crystal & space group & case & method & remark & result \\
\hline
rhombohedral Co-Pt-Ni compound Co₃Pt₂Ni₃ & R3m & - & DFT (r2SCAN) & - & volume 12 A^3/atom \\
hexagonal manganese iron germanide MnFe₆Ge₆ & P6/mmm & -1% uniaxial strain along [11-20] & DFT (r2SCAN) & - & cell length a 5.010 Å; c-axis length 8.117 Å; density 7.824 g/cm3; mean nearest-neighbour distance 2.518 Å; min. Mn–1NN distance 2.747 Å; maximum distance from Mn to its first-shell neighbors 3.215 Å \\
tetragonal vanadium molybdenum germanide V₂MoGe₂ & P4/mbm & -1% biaxial strain in the (110) plane & HSEsol & - & volume 14 A^3/atom \\
tetragonal ordered PbNb₀.₅Ta₀.₅O₃ & P4/mmm & at 12 GPa & hybrid DFT (HSE06) & - & calculated band gap 0.0 eV \\
Sr2HfPtO6 & Fm-3m & at 10 GPa & DFT (r2SCAN) & - & volume 12 A^3/atom \\
tetragonal Fe-Co-Ni compound Fe₁₄CoNi & I4/mmm & - & DFT-PBEsol & - & cell length a 5.600 Å; c-axis length 11.22 Å; density 8.490 g/cm3; mean nearest-neighbour distance 2.421 Å \\
hexagonal La-Rh-Ga compound LaRhGa & P6̄2m & - & LDA+U+SOC & - & near-Fermi-level density of states (DOS, window half-width ≈ 0.2 eV) 0.819 states/eV per atom \\
TaPt6Sn & P4/mmm & - & DFT (r2SCAN) & - & volume 16 A^3/atom \\
orthorhombic Fe-Mn-Ni compound Fe₆Mn₅Ni & Immm & on the lattice of Fe6Pt5Ni & DFT-PBEsol & doubtful: the run may have ended in a false, metastable or unconverged electronic or spin state & near-Fermi-level density of states (DOS, window half-width ≈ 0.4 eV) 1.692 states/eV per atom; spin polarization near the Fermi level -5.29 %; maximum spin magnetic moment on a single atom 3.124 μB \\
NiCo3Si8 & Cmmm & - & SevenNet-0 (machine-learned potential) & - & volume 13 A^3/atom \\
tetragonal Bi₂AsSeCl & I4̄m2 & at 0.5 GPa & DFT-PBEsol & - & near-Fermi-level density of states (DOS, window half-width ≈ 0.2 eV) 0.120 states/eV per atom \\
monoclinic Sc₄AsS₄ & C2/m & +4.5% uniaxial strain along [100] & DFT-PBEsol & - & near-Fermi-level density of states (DOS, window half-width ≈ 0.2 eV) 0.267 states/eV per atom; strain energy E_s 11.93 meV atom⁻¹; stress along the uniaxial loading direction (positive for tension) 4.288 GPa \\